First-principles data

According to r²SCAN, trigonal Na₂GeTeO₆ [P3̄1c] has a strongest infrared line wavenumber of 522 cm^-1, an IR intensity of the most intense mode of 2146 km/mol, a total infrared absorption intensity of 5058 km/mol and a highest longitudinal-optic (LO) polar mode frequency of 728 cm^-1.